r2SCAN + transition-state theory run on oxygen vacancy in amorphous In–Ga–Zn–O (In:Ga:Zn = 2:1:2), simulation cell of 161 atoms, sample ID 1 (remark: a learned potential made the glass; not checked against measurements; corrected for the glass's own relaxation) finished: diffusion activation energy of the defect (charge state +2, 100–400 °C) = 1.42 eV, log10 of the Arrhenius prefactor of the diffusivity in cm²/s for charge +2 between 100 and 400 °C = -0.8
r2SCAN + transition-state theory run on H interstitial in 3:1:2 (In:Sn:Zn) amorphous In-Sn-Zn oxide, simulation cell of 145 atoms, sample ID 6 (remark: a learned potential made the glass; the activation energy is too high, to judge by measurements on In-Ga-Zn oxides) finished: diffusion activation energy of the defect (charge state +1, 100–400 °C) = 1.12 eV, log10 of the Arrhenius prefactor of the diffusivity in cm²/s for charge +1 between 100 and 400 °C = -1.4
DD-PBE0 + transition-state theory with r2SCAN prefactors run on interstitial hydrogen in amorphous indium tin oxide (In:Sn = 5:1), simulation cell of 155 atoms, sample ID 2 (remark: a learned potential made the glass; the activation energy is too high, to judge by measurements on In-Ga-Zn oxides) finished: diffusion activation energy of the defect (charge state +1, 100–400 °C) = 1.37 eV, log10 of the Arrhenius prefactor of the diffusivity in cm²/s for charge +1 between 100 and 400 °C = -2.2
DD-PBE0 + transition-state theory with r2SCAN prefactors run on interstitial H in amorphous In2O3 (in cells of 150 atoms), simulation cell of 150 atoms, sample ID 4 (remark: a learned potential made the glass; the activation energy is too high, to judge by measurements on In-Ga-Zn oxides) finished: diffusion activation energy of the defect (charge state +1, 100–400 °C) = 1.21 eV, log10 of the Arrhenius prefactor of the diffusivity in cm²/s for charge +1 between 100 and 400 °C = -1.4